crystal & space group & method & ΔH$_f$ [eV per atom] \\
\hline
K$_3$BF$_6$ & I4/m & r²SCAN0 & -2.9 \\
TlRuO3 & Pm-3m & r2SCAN & -0.9 \\